DFT results

YPd (Cmcm), r2SCAN structure, axes a < c < b
functional: HSE06 + Boltzmann transport with a constant mean free path
remark: not checked against measurements
orbital MR (B ⊥ I, Bλ = 100 T nm, three-axis average): 0.55 %
orbital MR (B ⊥ I, Bλ = 1000 T nm, three-axis average): 21 %
longitudinal orbital magnetoresistance Δρ/ρ at Bℓ = 100 T nm, averaged over three axes: 0.27 %
longitudinal orbital magnetoresistance Δρ/ρ at Bℓ = 1000 T nm, averaged over three axes: 12 %

CpH adsorbed on bare Mo(110), coverage 0.89 × 10¹⁴ cm⁻², molecular state
functional: r2SCAN+rVV10
adsorbate net charge from Bader analysis: -0.87 e
change in work function on adsorption (ΔΦ): -0.72 eV

clean (100)-oriented TiN surface, reaction triazole → C2H2N3* + H* (by N-H scission, on the surface's metal atoms; triazole = 1,2,4-triazole), slab cell with a surface area of 1.16 nm²
functional: rev-vdW-DF2//r2SCAN+rVV10
remark: not checked against measurements
reaction energy with the products still adsorbed, referenced to the separated reactants: -1.45 eV

O vacancy in amorphous Ga–Zn–O with a cation ratio Ga:Zn of 2:1, sample #4, 168 atoms
functional: HSE06 (relaxed in HSE06)
remark: a learned potential made the glass; not checked against measurements
effective long-range hopping barrier with the deepest site as energy zero, charge +2: 1.43 eV

HfSiO4 (I41/amd), vacancy of O next to a vacancy of Si, charge -3, spin 1/2, about Cs symmetry, nucleus: O with 2 Hf at 1.92 to 1.98 Å, 4.51 Å from the atom with the most spin
functional: r2SCAN on HSE06 geometries
remark: in a test radical the isotropic part was over 25% off the all-electron value
¹⁷O hyperfine coupling (A_xx + A_yy + A_zz)/3: -7.63 MHz
uniaxial hyperfine constant b of the oxygen-17 nucleus (A∥ = a + 2b): -2.90 MHz

gas-phase reaction Ru(Me-amd)2(CO)2 → Ru(Me-amd)2(CO) + CO, Me-amd: N,N'-dimethylacetamidinate
functional: a collision-limit estimate on CCSD(T)//PBE0-D3(BJ) with Lindemann falloff
remark: not checked against measurements
lg(k_upper / s⁻¹) at 300 °C, 100 Pa of N2: 3.3

gas-phase ligand exchange Ir(acac)(CO)2 + Al(CH3)3 → Ir(CH3)(CO)2 + Al(acac)(CH3)2, acac: acetylacetonate
functional: transition-state theory with Eckart tunneling on ωB97M-V//ωB97X-D3(BJ)
remark: not checked against measurements; overstated, as the saddle lies below the reactants
log₁₀ reaction probability per collision (100 °C, high-pressure limit): -4.6
log₁₀ reaction probability per collision (200 °C, high-pressure limit): -4.9
log₁₀ reaction probability per collision (300 °C, high-pressure limit): -5.0
log₁₀ reaction probability per collision (400 °C, high-pressure limit): -5.1

clean copper (111) surface, (cyclopentadienyl)tris(dimethylamido)hafnium adsorbed on a full inhibitor layer of trichloro(propyl)silane (bound by Si(nPr)Cl3 → SiC3H7Cl2* + Cl*; 2.0 per nm²), slab cell with a surface area of 1.48 nm²
functional: optB88-vdW//r2SCAN+rVV10
remark: not checked against measurements
adsorption energy for molecular (undissociated) adsorption, negative if favorable: -1.06 eV

the reaction Al(acac)(CH3)* → Al(acac)* + CH3* on Al/Ni-terminated NiAl(110), acac: acetylacetonate
functional: RPBE//rev-vdW-DF2
activation energy from the adsorbed reactant: 0.96 eV

an isolated pair of neutral Na and Ru atoms, lowest electronic state found, head-on collision, by centre-of-mass energy
functional: scalar-relativistic PBE0
remark: not checked against measurements
apsis of the collision at 1 eV: 1.968 angstrom
apsis of the collision at 3 eV: 1.777 angstrom
apsis of the collision at 10 eV: 1.488 angstrom
apsis of the collision at 30 eV: 1.233 angstrom
apsis of the collision at 100 eV: 0.955 angstrom
apsis of the collision at 300 eV: 0.708 angstrom

bare Al(111), C atom (bonded to 3 H and N; one of 2 alike) of intact adsorbed SiMe3(NMe2), coverage 0.91 per nm²
functional: RPBE ΔSCF on r2SCAN+rVV10 geometries
remark: its lab check passed, but had no case like this; the hole is probably overscreened in this small cell
Fermi-referenced C 1s XPS binding energy calibrated to a single measured peak: 286.38 eV

gaseous SnCl3(NiPr2), name: trichloro(diisopropylamido)tin
functional: binary-encounter-Bethe (BEB) theory on Hartree-Fock orbitals with an ωB97M-V threshold
remark: not checked against measurements
electron-impact TICS at 70 eV: 29.1 Å²
electron-impact TICS at 100 eV: 28.3 Å²
electron-impact TICS at 200 eV: 22.3 Å²
electron-impact TICS at 500 eV: 13.0 Å²
electron-impact TICS at 1000 eV: 7.83 Å²

aqueous cleavage of the Si-Si bond of SiH(OSiH3)2-SiH3 (a cluster model of silicon's native oxide) by F⁻, 3 added explicit waters, c(etchant) = 1 mol/L, along the associative path
functional: PBE0-D3(BJ)/SMD//B3LYP-D4
remark: this method missed its lab check
free energy of the H-transfer transition state TS4 relative to the isolated reactants at 25 °C: 57.7 kJ/mol
Gibbs free energy change from the separated reactants to the product complex at 25 °C: -63.1 kJ/mol

CpH adsorbed on Ni-terminated δ-Ni2Si(100) (axes b < a < c)
functional: detailed balance with unit sticking on RPBE//rev-vdW-DF2
remark: the same calculation in rev-vdW-DF2 missed its lab check on binding energies
log10 of the thermal desorption rate constant k_des in s⁻¹ at 200 °C: 8.1
log10 of the thermal desorption rate constant k_des in s⁻¹ at 300 °C: 9.8
log10 of the thermal desorption rate constant k_des in s⁻¹ at 400 °C: 10.9

(1-102) face of alpha-phase Al2O3, hydroxylated to 4.1 terminally bound and 4.1 bridge-bonded OH per nm², surface Al atom (bonded to 6 O; 1.5 Å below the surface's top heavy atom; one of 5 alike)
functional: PBEsol ΔSCF on r2SCAN+rVV10 geometries
remark: its calibration, in a metal, may not carry over
Al 2p3/2 binding energy (referenced to the vacuum level, calibrated to one measured line): 78.90 eV

amorphous In-Ga oxide (In:Ga = 1:1), In atom (bonded to 6 O at 2.08 to 2.23 Å), defect-free, quenched sample 1
functional: r2SCAN with semicore states
remark: such values missed their lab check, which had only other elements; a learned potential made the glass
¹¹⁵In quadrupolar coupling constant C_Q: -123 MHz